Computed values

* ScZr2Ni2 (C2/m): r2SCAN imaginary dielectric function ε<sub>2</sub> (interband only) at 0.5 eV 82, imaginary dielectric function ε<sub>2</sub> (interband only) at 0.75 eV 54, imaginary dielectric function ε<sub>2</sub> (interband only) at 1 eV 41, imaginary dielectric function ε<sub>2</sub> (interband only) at 1.25 eV 28, imaginary dielectric function ε<sub>2</sub> (interband only) at 1.5 eV 25, imaginary dielectric function ε<sub>2</sub> (interband only) at 2 eV 19